Simulation summary

Within LAK on r²SCAN geometries, a Zn atom (bonded to 4 O; 3.04 Å from the defect) at an O vacancy (charge +2; the missing O was bonded to 1 Ga and 2 Zn; nearest metals Ga at 2.0 Å, Ga at 3.0 Å, Zn at 3.0 Å, Zn at 3.0 Å and Ga at 3.1 Å) in a-InGaZnO4 (cooling rate 270 K/ps) (remark: such values missed their lab check; a learned potential made the glass; includes a lasting rearrangement of the glass) is found to have a QCC C_Q for Zn-67 of 23.0 MHz.

A Zn atom (bonded to 5 O; 2.90 Å from the defect) at an O vacancy holding one H (charge +1; as H on metal; the missing O was bonded to 1 In and 3 Ga; nearest metals Ga at 1.6 Å, Ga at 2.3 Å, In at 2.4 Å, Ga at 2.5 Å and Ga at 3.1 Å) in amorphous In-Ga-Zn oxide (In:Ga:Zn = 1:3:2) was studied in LAK on r²SCAN geometries (remark: such values missed their lab check; a learned potential made the glass), where its QCC C_Q for Zn-67 equals -18.6 MHz.

A Zn atom (bonded to 4 O at 1.91 to 2.12 Å) in amorphous In-Zn-O with In:Zn = 1:2 (quenched structure 2, no defects) was studied in r²SCAN with semicore states (remark: such values missed their lab check; a learned potential made the glass), where its QCC C_Q for Zn-67 equals 15.5 MHz.

Within HSE06 on r²SCAN geometries, a Zn atom (bonded to 4 O; 2.51 Å from the defect) at interstitial H (charge -1; as a hydroxyl; nearest metals Zn at 2.4 Å, Zn at 2.5 Å, Zn at 2.6 Å, In at 2.8 Å and Zn at 3.1 Å) in amorphous In-Ga-Zn oxide (In:Ga:Zn = 1:1:2) (remark: such values missed their lab check; a learned potential made the glass; it may ionize in a larger cell; metals trap two of the electrons, and in HSE06 such forms are almost never as stable as charge +1) is found to have a QCC C_Q for Zn-67 of 30.6 MHz.

Within LAK on r²SCAN geometries, a Zn atom (bonded to 4 O; 3.88 Å from the defect) at interstitial H (charge -1; as H on metal; nearest metals Zn at 1.7 Å, In at 1.9 Å, Zn at 2.8 Å, Zn at 2.9 Å and Zn at 3.2 Å) in amorphous 1:3:6 indium-gallium-zinc oxide (remark: such values missed their lab check; a learned potential made the glass; usually not the lowest form at this charge) is found to have a QCC C_Q for Zn-67 of -25.2 MHz.

A Zn atom (bonded to 3 O; to 4 O without the defect; 1.85 Å from the defect) at an O vacancy (charge 0; the missing O was bonded to 4 Zn; nearest metals Zn at 1.5 Å, Zn at 1.8 Å, Zn at 2.0 Å, Zn at 2.4 Å and Zn at 3.2 Å) in amorphous In-Zn-O with In:Zn = 1:5 was studied in r2SCAN (remark: such values missed their lab check; a learned potential made the glass), where its QCC C_Q for Zn-67 equals 18.3 MHz and its ηQ equals 0.75.

A Zn atom (bonded to 5 O at 2.06 to 2.18 Å) in amorphous In-Ga-Zn oxide (In:Ga:Zn = 1:1:4) (defect-free, quenched sample 2) was studied in r²SCAN with semicore states (remark: such values missed their lab check; a learned potential made the glass), where its QCC C_Q for Zn-67 equals -7.2 MHz.

Within r2SCAN, a Zn atom (bonded to 4 O at 1.92 to 2.10 Å) in amorphous Ga-Zn-O with Ga:Zn = 1:5 (quenched structure 2, no defects) (remark: such values missed their lab check; a learned potential made the glass) is found to have a QCC C_Q for Zn-67 of 23.4 MHz and a ηQ of 0.40.

A Zn atom (bonded to 4 O at 1.95 to 2.01 Å) in amorphous 4:2:3 indium-gallium-zinc oxide (quenched structure 1, no defects) was studied in LAK on r²SCAN geometries (remark: such values missed their lab check; a learned potential made the glass), where its QCC C_Q for Zn-67 equals 9.9 MHz.

Within LAK on r²SCAN geometries, a Zn atom (bonded to 4 O; 2.88 Å from the defect) at interstitial H (charge -1; as H on metal; nearest metals Zn at 1.7 Å, Zn at 1.7 Å, Zn at 2.9 Å, In at 2.9 Å and Zn at 3.1 Å) in amorphous In-Zn-O with In:Zn = 1:3 (remark: such values missed their lab check; a learned potential made the glass; usually not the lowest form at this charge) is found to have a QCC C_Q for Zn-67 of -20.1 MHz.

Within r2SCAN, a Zn atom (bonded to 4 O; 3.10 Å from the defect) at interstitial H (charge -1; as H on metal; nearest metals In at 1.8 Å, Zn at 2.0 Å, In at 2.8 Å, In at 2.9 Å and Ga at 2.9 Å) in amorphous In-Ga-Zn oxide (In:Ga:Zn = 2:1:1) (remark: such values missed their lab check; a learned potential made the glass; usually not the lowest form at this charge) is found to have a QCC C_Q for Zn-67 of 14.4 MHz and a ηQ of 0.50.

A Zn atom (bonded to 4 O; 3.55 Å from the defect) at an O vacancy (charge 0; the missing O was bonded to 2 Ga and 1 Zn; nearest metals Ga at 1.5 Å, Ga at 1.6 Å, Zn at 2.0 Å, Zn at 2.7 Å and Zn at 3.6 Å) in amorphous Ga-Zn oxide (Ga:Zn = 1:2) was studied in r2SCAN (remark: such values missed their lab check; a learned potential made the glass), where its QCC C_Q for Zn-67 equals -20.9 MHz and its ηQ equals 0.42.

Within HSE06 on r²SCAN geometries, a Zn atom (bonded to 4 O; 3.90 Å from the defect) at interstitial H (charge -1; as H on metal; nearest metals Zn at 1.6 Å, Zn at 1.7 Å, In at 2.7 Å, In at 3.4 Å and Ga at 3.6 Å) in amorphous 5:1:6 indium-gallium-zinc oxide (remark: such values missed their lab check; a learned potential made the glass; usually not the lowest form at this charge; includes a lasting rearrangement of the glass) is found to have a QCC C_Q for Zn-67 of -19.1 MHz.

A Zn atom (bonded to 5 O; 2.90 Å from the defect) at an O vacancy holding one H (charge +1; as H on metal; the missing O was bonded to 3 In and 1 Zn; nearest metals In at 2.0 Å, In at 2.4 Å, In at 2.5 Å, Zn at 2.9 Å and In at 3.4 Å) in amorphous 5:1:3 indium-gallium-zinc oxide was studied in LAK on r²SCAN geometries (remark: such values missed their lab check; a learned potential made the glass; the structure isn't a minimum in HSE06; the sign means little, as η is near 1), where its QCC C_Q for Zn-67 equals -29.6 MHz.

A Zn atom (bonded to 4 O; 3.42 Å from the defect) at an O vacancy (charge +2; the missing O was bonded to 3 In; nearest metals In at 2.5 Å, In at 2.5 Å, In at 2.5 Å, In at 3.3 Å and Zn at 3.4 Å) in amorphous 2:1:2 indium-gallium-zinc oxide was studied in HSE06 on r²SCAN geometries (remark: such values missed their lab check; a learned potential made the glass; includes a lasting rearrangement of the glass), where its QCC C_Q for Zn-67 equals 13.5 MHz.